Calculated properties

ωB97M-V//r2SCAN+rVV10 gives the reaction Hf(Me2amd)2* + 2 F* → Hf vacancy + HfF2(Me2amd)2(g) (Me2amd = N,N'-dimethylacetamidinate) at a top Hf atom (originally bonded to 6 F; already out on the surface, 6.3 Å from its lattice site) on fluorinated (-111) facet of m-HfO2 carrying 18.3 F per square nanometre (for a reconstructed variant of the surface, lateral cell area 1.31 nm²) (remark: not checked against measurements; includes a rearrangement of the surface; the surface has many rebuilt forms, and lower ones may exist; the surface is metastable, as it has a lower form) a desorption energy of the etch product of 4.03 eV.